Simulation summary

r2SCAN meta-GGA predicts that CeKIO6 (P312, #149) has a formation energy per atom of -1.68 eV atom⁻¹.

r2SCAN meta-GGA predicts that Os4AlSi3 (Im-3m) has a formation energy per atom of -0.40 eV atom⁻¹.

DFT (PBEsol) predicts that Ag4TeSeS6 (Cm, #8) has a formation energy per atom of 0.01 eV atom⁻¹.

r2SCAN meta-GGA predicts that AgAc (Pm-3m, #221) has a formation energy per atom of -0.27 eV atom⁻¹.

r²SCAN+rVV10 predicts that AlTh (Cmcm, #63) has a formation energy per atom of -0.34 eV atom⁻¹.

r2SCAN meta-GGA gives Al2Be2S5 (P1, #1) a formation energy per atom of -1.21 eV atom⁻¹.

r²SCAN+rVV10 predicts that NaSrGaH6 (P-31c) has a formation energy per atom of -0.19 eV atom⁻¹.

r²SCAN+rVV10 gives ZrCuCsSe3 (Cmcm, #63) a formation energy per atom of -1.35 eV atom⁻¹.

r²SCAN+rVV10 predicts that Bi2Zn2K (I4/mmm, #139) has a formation energy per atom of -0.22 eV atom⁻¹.

r2SCAN meta-GGA gives Mg3B16 (Pm, #6) a formation energy per atom of -0.04 eV atom⁻¹.

r2SCAN meta-GGA predicts that Al2BC (R-3m, #166) has a formation energy per atom of 0.19 eV atom⁻¹.

r2SCAN meta-GGA predicts that CaGeTe2 (R-3m) has a formation energy per atom of -0.89 eV atom⁻¹.

When Mg3Hg (phase not stated) is measured, the formation enthalpy is -84.5 kJ/mol, or -0.219 eV/atom (298 K, Knudsen effusion mass spectrometry). r²SCAN+rVV10 predicts that Mg3Hg (P63/mmc) has a formation energy per atom of -0.15 eV atom⁻¹.

r2SCAN meta-GGA predicts that MoVB2 (Amm2, #38) has a formation energy per atom of -0.74 eV atom⁻¹.

r²SCAN+rVV10 predicts that TaSeS (P-3m1, #164) has a formation energy per atom of -1.07 eV atom⁻¹.

r2SCAN meta-GGA gives ReAlO4 (C2/m, #12) a formation energy per atom of -2.38 eV atom⁻¹.

r2SCAN meta-GGA gives InLiI (C2/m, #12) a formation energy per atom of -0.83 eV atom⁻¹.

r²SCAN+rVV10 gives ordered In0.5Ga0.5Se (P6_3mc, #186) a formation energy per atom of -0.64 eV atom⁻¹.

DFT (PBEsol) gives NaSc4Se5 (R3m) a formation energy per atom of -1.65 eV atom⁻¹.

r2SCAN meta-GGA predicts that PbCd2As2 (P-3m1, #164) has a formation energy per atom of -0.18 eV atom⁻¹.

r2SCAN meta-GGA gives schafarzikite-type MnSb2O4 a formation energy per atom of -1.58 eV atom⁻¹.

r2SCAN meta-GGA gives Mg9BaGe2 (P6/mmm, #191) a formation energy per atom of -0.13 eV atom⁻¹.

r2SCAN meta-GGA predicts that NaSbN2 (R-3m) has a formation energy per atom of 0.03 eV atom⁻¹.

r²SCAN+rVV10 gives CaHg2O2 (R-3m) a formation energy per atom of -1.53 eV atom⁻¹.

r2SCAN meta-GGA predicts that NaTe2O6 (P2) has a formation energy per atom of -1.19 eV atom⁻¹.

r²SCAN+rVV10 predicts that In3SbTe2 (IST) (P-3m1, #164) has a formation energy per atom of -0.31 eV atom⁻¹.

r2SCAN meta-GGA predicts that Cu2Ga2Te3Se (C2) has a formation energy per atom of -0.39 eV atom⁻¹.

r2SCAN meta-GGA gives LiTaOF4 (Cc) a formation energy per atom of -3.38 eV atom⁻¹.

r2SCAN meta-GGA predicts that NiCoSiP (Pmc2_1, #26) has a formation energy per atom of -0.47 eV atom⁻¹.

r2SCAN meta-GGA predicts that ZnAgLiS2 (P3m1, #156) has a formation energy per atom of -0.78 eV atom⁻¹.

r2SCAN meta-GGA gives zincblende boron antimonide a formation energy per atom of 0.30 eV atom⁻¹.

HSE06 hybrid DFT predicts that AgCa2NaSb2 (Pmc2_1, #26) has a formation energy per atom of -0.83 eV atom⁻¹.